Q: What does EAM (force field) give for MoTa5 (space group P-3m1)?
A: The bulk modulus B0 is 203 GPa.

Q: What does PBEsol give for ZrTi3Au4 (space group P4mm)?
A: The bulk modulus B0 is 156 GPa.

Task: estimate the PBEsol result for ordered Cd0.2Mg0.8Se0.8Te0.2 (space group Imm2).
Answer: bulk modulus B0 46 GPa

Q: What does PBEsol give for Ge2IrMg4Rh (space group P-6m2)?
A: The bulk modulus B0 is 103 GPa.

Q: What does PBEsol give for YCoAl5 (space group P4/mmm)?
A: The bulk modulus B0 is 100 GPa.

Task: estimate the PET-OMAD-S (machine-learned potential) result for CsTlBr2 (space group R-3m).
Answer: bulk modulus B0 17 GPa

Task: estimate the PET-OMAD-S (machine-learned potential) result for GaAl3Sb4 (space group Cm).
Answer: bulk modulus B0 50 GPa

Q: What does SevenNet-0 (machine-learned potential) give for GeNbTi (space group Pmm2)?
A: The bulk modulus B0 is 169 GPa.

Task: estimate the PBEsol result for ordered Cd0.5Hg0.25Zn0.25S (space group P-4m2).
Answer: bulk modulus B0 65 GPa

Q: What does HSE03 give for YOs (space group P63/mmc)?
A: The bulk modulus B0 is 124 GPa.

Task: estimate the PET-MAD-S 1.6+D3(BJ) (machine-learned potential) result for Li2CaMgBr4Cl2 (space group P1).
Answer: bulk modulus B0 29 GPa

Q: What does PET-MAD-S 1.6 (machine-learned potential) give for Al3GaIn3Sb7 (space group R3m)?
A: The bulk modulus B0 is 47 GPa.

Q: What does PET-OMAD-S (machine-learned potential) give for GePbSi4 (space group P3m1)?
A: The bulk modulus B0 is 66 GPa.

Q: What does PBEsol give for niobium digermanide (space group Fddd)?
A: The bulk modulus B0 is 153 GPa.

Q: What does PET-MAD-S 1.6+D3(BJ) (machine-learned potential) give for HLuSeTe (space group Pm)?
A: The bulk modulus B0 is 26 GPa.

Q: What does PBEsol give for AgAs2In3Te2 (space group P-4m2)?
A: The bulk modulus B0 is 50 GPa.

Task: estimate the PBEsol result for B2 IrSc (space group Pm-3m).
Answer: bulk modulus B0 184 GPa

Q: What does PET-OMat-S (machine-learned potential) give for BiO8ScV2 (space group I-4m2)?
A: The bulk modulus B0 is 126 GPa.

Task: estimate the r2SCAN result for Ba3BiO (space group Pm-3m).
Answer: bulk modulus B0 41 GPa

Task: estimate the PBEsol result for C3CdN6Sr2 (space group C2/m).
Answer: bulk modulus B0 72 GPa

Q: What does PET-OMat-S (machine-learned potential) give for KRhTe2 (space group R-3m)?
A: The bulk modulus B0 is 40 GPa.

Q: What does PBEsol give for CuLiZn2 (space group Immm)?
A: The bulk modulus B0 is 89 GPa.

Task: estimate the PET-OMAD-S (machine-learned potential) result for WVSi2 (space group P-6m2).
Answer: bulk modulus B0 201 GPa

Q: What does HSE12 give for K2WO4 (space group I-42m)?
A: The bulk modulus B0 is 19 GPa.